First-principles data

6R-TaSe₂ (space group R3m), +1% biaxial strain in the (0001) plane, other dimensions held; BEEF-vdW; electronic density of states near the Fermi level (within about 0.2 eV): 0.648 states/eV per atom